| Formula | Symmetry | Case | Theory | Remark | Substitution energy E$_{sub}$ [eV] |
|---|---|---|---|---|---|
| CaSc2O4 | I41/amd | S substituting for O, 1 in 16 | r2SCAN meta-GGA | - | 3.2 |
| Föppl-structure lithium peroxide | - | Na$_{\mathrm{Li}}$ (site 1 of 2), 1 in 36 | r2SCAN+rVV10 | - | 0.9 |
| thortveitite (Sc2Si2O7) | C2/m | V substituting for Si, 1 in 8 | HSE06 hybrid DFT | - | 1.3 |
| Ca2SnO4 | Pbam | Sc substituting for Ca, 1 in 8 | HSE06 hybrid DFT | doubtful: it includes the strain energy of another functional's geometry | 0.5 |
| Ca3PdAg2 | P4/mmm | Ni substituting for Pd, 1 in 4 | N12 | - | 1.3 |
| CrSiTe3 | R-3 | Ge substituting for Si, 1 in 6 | SevenNet-0+D3(BJ) (machine-learned potential) | - | 0.1 |
| CaAu4Cd2 | I4/mmm | Ni substituting for Au, 1 in 16 | DFT (PBEsol) | - | 0.9 |
| Na$_2$RaAs$_2$ | I4/mmm, tetragonal | Si$_{\mathrm{As}}$, 1 in 18 | r2SCAN+D3(BJ)+SOC | doubtful: it includes the strain energy of another functional's geometry | 1.9 |
| Ti$_4$Rh$_5$Cu | P4/mmm, tetragonal | Ni$_{\mathrm{Cu}}$, 1 in 4 | r2SCAN meta-GGA | - | 0.4 |
| Ga$_5$Al$_3$P$_8$ | Cm, monoclinic | N$_{\mathrm{P}}$ (site 4 of 8), 1 in 16 | DFT (PBEsol) | - | 0.7 |
| Ti$_4$Co$_7$Ge$_6$ | Im$\bar{3}$m, cubic | Ga$_{\mathrm{Ti}}$, 1 in 8 | DFT (PBEsol) | - | 1.9 |
| La$_2$Ni$_4$GeP$_3$ | P$\bar{4}$m2, tetragonal | Si$_{\mathrm{Ge}}$, 1 in 4 | MS1 | - | 0.0 |
| Zr3S2Se4 | P3m1 | Br substituting for Se (site 4 of 4), 1 in 16 | r2SCAN+rVV10 | - | -0.3 |
| 1T-TiSe2 | P-3m1 | Ir substituting for Ti, 1 in 9 | PET-OMat-S (machine-learned potential) | doubtful: it includes the strain energy of another functional's geometry | 2.5 |
| CoBiAsO$_5$ | P$\bar{1}$, triclinic | Sb$_{\mathrm{Bi}}$, 1 in 4 | DFT (PBEsol) | - | -0.1 |
| Zr3Ti3NbN7 | Cm | H substituting for N (site 1 of 7), 1 in 21 | r2SCAN meta-GGA | - | 2.8 |
| InGaZnO4 | R3m | Rh substituting for Zn, 1 in 7 | SOGGA | doubtful: it includes the strain energy of another functional's geometry | 4.1 |
| Sn$_4$Ge$_3$Si$_5$ | Pm, monoclinic | Mg$_{\mathrm{Sn}}$ (next to 2 Si and 2 Sn), 1 in 8 | HSE06 hybrid DFT | doubtful | 0.8 |
| Cu$_3$AsS$_4$ | P$\bar{4}$3m, cubic | Ir$_{\mathrm{Cu}}$, 1 in 12 | r2SCAN+SOC | doubtful: it includes the strain energy of another functional's geometry | 1.3 |
| HfTiS$_2$Se$_2$ | P2/m, monoclinic | Sb$_{\mathrm{Ti}}$, 1 in 4 | MACE-MPA-0 (machine-learned potential) | doubtful: it includes the strain energy of another functional's geometry | 3.5 |
| TaSn$_2$S$_4$Se$_2$ | P$\bar{3}$m1, trigonal | Ga$_{\mathrm{Sn}}$, 1 in 8 | MS-B86bl | doubtful: it includes the strain energy of another functional's geometry | 0.3 |
| Zn$_3$V$_2$O$_8$ (zinc orthovanadate) | Cmce, orthorhombic | Ag$_{\mathrm{V}}$, 1 in 4 | DFT (PBEsol) | - | 11.9 |
| Ag5Sn | R32 | Mg substituting for Ag (next to 10 Ag and 2 Sn), 1 in 20 | PET-MAD-S 1.6 (machine-learned potential) | - | -0.5 |
| TaCoNiSi$_3$ | R3m, rhombohedral | Mn$_{\mathrm{Co}}$, 1 in 4 | r2SCAN meta-GGA | - | 1.0 |
| Zr$_3$TiN$_4$ | P$\bar{1}$, triclinic | O$_{\mathrm{N}}$ (next to 1 Ti and 5 Zr), 1 in 16 | HSE06 hybrid DFT | doubtful: it includes the strain energy of another functional's geometry | -1.5 |
| Heusler Co$_2$MnGa | - | Sb$_{\mathrm{Ga}}$, 1 in 8 | r2SCAN meta-GGA | - | 0.2 |
| TaSn$_3$S$_4$Se$_4$ | Pm, monoclinic | As$_{\mathrm{Se}}$ (site 1 of 3), 1 in 8 | r2SCAN+D3(BJ) | - | 1.1 |
| antiferrodistortive strontium titanate | - | As$_{\mathrm{O}}$ (6-fold site), 1 in 24 | r2SCAN meta-GGA | - | 9.0 |
| HgSbTeI | Cm | Ga substituting for Hg, 1 in 6 | PET-OMAD-S (machine-learned potential) | - | 0.1 |
| Zn$_3$Al | I4/mmm, tetragonal | In$_{\mathrm{Al}}$, 1 in 8 | SevenNet-l3i5 (machine-learned potential) | - | 0.5 |
| ScPS$_4$ (scandium thiophosphate) | - | Sn$_{\mathrm{Sc}}$ in a sheet, 1 in 6 | HSE06 hybrid DFT | - | 5.1 |
| SrCaN$_4$ | C2, monoclinic | Ba$_{\mathrm{Sr}}$, 1 in 4 | r2SCAN-L | doubtful: it includes the strain energy of another functional's geometry | 0.1 |